Calculated properties

Task: estimate the r2SCAN result for SrCaAuGa (Amm2).
Answer: states at the Fermi level 0.81 per eV per atom

Task: estimate the r2SCAN+rVV10 result for Mg5Al2Sb6 (Pbam).
Answer: states at the Fermi level 0.080 per eV per atom